Computed values

HfO4Zr in Pc, Si_{Hf}-Ga_{Hf} pair, polar orthorhombic phase, Hf and Zr in alternate (001) planes, charge 0, spin 1/2, about C1 symmetry, nucleus: Zr with 7 O at 2.04 to 2.33 Å, 3.45 Å from the atom with the most spin
functional: PBEsol on HSE06 geometries
remark: a lower, rearranged state exists; the sign means little, as η is near 1
e²qQ/h (⁹¹Zr): -31.1 MHz

H elimination from adsorbed Si2H6 to adsorbed SiH3SiH2 on Si-terminated IrSi(011) (lattice axes b < a < c) carrying 7.6 preadsorbed Si/nm², supercell area of 1.57 nm²
functional: optB88-vdW//rev-vdW-DF2
remark: the same calculation in rev-vdW-DF2 missed its lab check on clean surfaces' barriers; it binds differently on the clean surface
transition-state energy relative to that on the clean surface, both referenced to the gas phase: -0.14 eV

Zr at the (11-24)[1-100] symmetric tilt grain boundary in hcp Ru, substituting for Ru 1.2 Å from the boundary plane, one solute atom per 0.65 nm²
functional: r2SCAN
remark: this method missed its lab check
impurity segregation energy with respect to the substitutional position in bulk Ru (negative = attractive): -0.27 eV

reaction C2H6* → 2 CH3* on Sc/Si-terminated ScSi(010) (axes c < a < b)
functional: rev-vdW-DF2
C···C distance in the TS, breaking bond: 2.12 Å
abs(ν_imag) at the TS, rigid slab: 546 cm⁻¹
total net Bader charge of the adsorbed species in the TS geometry: -0.60 e
ZPE difference between transition state and initial state: -0.18 eV

N6Ta5 in P6_3/mcm, H interstitial migration, highest saddle point on the [001] migration path, H adjacent to 1 N
functional: r2SCAN
remark: the real crystal is probably full of vacancies, unlike this ideal one
lower vibrational energy ħω of H perpendicular to the migration path (host atoms fixed): 142 meV
energy ħω of the higher of the two H modes transverse to the diffusion path (frozen lattice): 186 meV

tetragonal O3SrTi in I4/mcm, Ir_{Ti}, total magnetic moment 2 μB for q = +1 and 1 μB for q = 0
functional: HISS
remark: depends on the cell's size; may include a distortion of the host itself; this method missed its lab check
(+1/0) thermodynamic transition level above the valence band edge: 1.97 eV
(+1/0) thermodynamic transition level below the conduction band edge: 2.09 eV

2H-WSe2 (P63/mmc) with Cl on 1% of the Se sites (3.2×10²⁰ cm⁻³), bulk layered crystal, periodic array of neutral dopants, at the undoped r2SCAN+rVV10 lattice, no spin-orbit coupling
functional: LAK on r2SCAN+rVV10 geometries
remark: the same calculation in HSE06 missed its lab check
optical (conductivity) effective mass of electrons: 0.647 m_0
unscreened plasma frequency: 0.829 eV

reaction SiH3N(CH3)2* → N(CH3)2* + SiH3* on Si-terminated PtSi(011) (axes b < a < c) precovered with 5.1 F per nm², supercell area of 1.58 nm²
functional: harmonic transition-state theory on optB88-vdW//rev-vdW-DF2
remark: the same calculation in rev-vdW-DF2 missed its lab check on clean surfaces' barriers; the surface itself rearranges; the layer rearranges into a higher form than its reference, and a lower one may exist; may be too fast, as any rise to the separated fragments isn't counted
log10 of the forward rate constant in s⁻¹ at 200 °C: 2.3
log10 of the forward rate constant in s⁻¹ at 300 °C: 3.9
log10 of the forward rate constant in s⁻¹ at 400 °C: 5.1